Calculated properties

optB88-vdW on rev-vdW-DF2 geometries run on adsorbate-free Co(0001) surface, ordered monolayer of the carboxylic acid C11H5F17O2 (R-COOH → RCOO* + ½ H2, R = 1H,1H,2H,2H-perfluorodecyl), areal density 2.72 nm⁻², 1-molecule supercell (remark: not checked against measurements; uncertain by about 0.2 μB) finished: adsorption-induced change in the spin magnetic moment of the ferromagnetic slab = -0.1 μB per molecule
rev-vdW-DF2 run on bare Ni(111), ordered monolayer of the thiol C11H24OS (R-SH → RS* + ½ H2, R = 11-hydroxyundecyl), 4.81 molecules per nm², 1 per cell (remark: not checked against measurements; uncertain by about 0.2 μB) finished: adsorption-induced change in the spin magnetic moment of the ferromagnetic slab = -0.5 μB per molecule